First-principles data

Within r²SCAN+rVV10, the (01-15) surface of Hg2In2Te (R-3m) is found to have an E_surf of 0.41 J/m^2. Within r²SCAN, the (011) surface of SrRhCd (P21/c) is found to have an E_surf of 0.74 J/m^2. Within r²SCAN, the (110) surface of Zr2Ir (#140) is found to have an E_surf of 1.89 J/m^2. Within r²SCAN+rVV10, the (110) surface of Sc2SbS (#62) is found to have an E_surf of 1.15 J/m^2. Within r²SCAN+rVV10, the (001) surface of HgTeSe2 (#138) is found to have an E_surf of 0.18 J/m^2. The (116) surface of chalcopyrite MgSiAs2 (I-42d) was studied in r²SCAN, where its E_surf equals 0.86 J/m^2. The (101) surface of HfAu (#123) was studied in r²SCAN, where its E_surf equals 1.51 J/m^2. Within r²SCAN, the (01-12) surface of barium cadmium tantalate (#164) (remark: may be polar) is found to have an E_surf of 1.33 J/m^2. The (122) surface of TiV2Mo3B4 (#38) was studied in r²SCAN, where its E_surf equals 3.22 J/m^2. The (001) surface of Sr2TmBiO6 (#14) was studied in r²SCAN, where its E_surf equals 1.17 J/m^2. The (201) surface of Sb2TeSe2 (#12) was studied in r²SCAN+rVV10, where its E_surf equals 0.23 J/m^2. The (100) surface of sodium yttrium double molybdate (#82) was studied in r²SCAN+rVV10, where its E_surf equals 1.12 J/m^2. Within r²SCAN, the (210) surface of orthorhombic dicalcium germanide is found to have an E_surf of 0.80 J/m^2. The (111) surface of BiTeSe3 (#11) was studied in r²SCAN+rVV10 (remark: perhaps lowered by a distortion), where its E_surf equals 0.19 J/m^2. The (110) surface of Mg2PtO4 (#95) was studied in r²SCAN+rVV10 (remark: may be polar), where its E_surf equals 2.12 J/m^2. The (11-20) surface of Zr5CuBi3 (#193) was studied in r²SCAN, where its E_surf equals 1.23 J/m^2.